In2GaAl2Sb5 (Cm) | PET-OMat-S (machine-learned potential) | polycrystalline longitudinal sound velocity: 3.878 km/s | transverse elastic wave velocity in the polycrystal: 2.177 km/s | elastic Debye temperature θD: 225.9 K
TaAg3(111) surface (Pm-3m), film thickness 7.2 Å | WC (remark: doubtful: it includes the strain energy of another functional's geometry) | E_surf: 1.26 J/m^2
ZnIn2TeSe3 (Cm) | PET-OMat-S (machine-learned potential) | mean atomic volume: 30.3 Å³ per atom
Li3BS3 (Pnma), Si atom occupying a B lattice site, 1 in every 4 substituted | DFT (PBEsol) | lattice parameter a: 8.081 Å | length of lattice vector b: 10.03 Å | cell length c: 6.211 Å | avg. dopant–NN distance (3 neighbors): 2.133 Å | lattice volume change on a per-atom basis: 1.052 %